Computed values

crystal & space group & system & theory & remark & electron work function [eV] \\
\hline
tetragonal LaIrRhSb$_2$ & P4/nmm & (100) face, thickness t = 9.1 Å & r2SCAN+SOC & - & 4.10 \\
CeCu2Si2 & I4/mmm & (100) surface, 6.0 Å film & r2SCAN & - & 4.00 \\
tetragonal BaIn$_2$Ir$_4$Sn$_4$ & I-42m & (001) face, thickness t = 9.6 Å & optPBE-vdW & - & 4.47 \\
FeCo3Pd3 & Imm2 & (100) surface, 5.3 Å film & LDA & - & 4.50 \\
NbNiSi & P4/nmm & (100) surface, 5.3 Å film & HSE06 & - & 4.34 \\
tetragonal BaMgAu$_2$Zn & I-4m2 & (100) face, thickness t = 6.5 Å & HISS & - & 3.30 \\
monoclinic Sb$_4$S$_2$SeTe$_3$ & Cm & 2D sheet, thickness of 3 layers & r2SCAN+rVV10 & doubtful & 6.03 \\
TaNi$_3$ & - & (0001) slab, approximately 13 Å thick, with Co on the outermost Ni sites & HSE06 & doubtful: the result may owe much to the strain of another method's geometry & 4.75 \\